First-principles data

| Compound | Theory | Remark | ΔE_rxn (species adsorbed separately) [eV] |
|---|---|---|---|
| CH3Cl* → CH3* + Cl* on W(110) | rev-vdW-DF2 | not checked against measurements | -2.43 |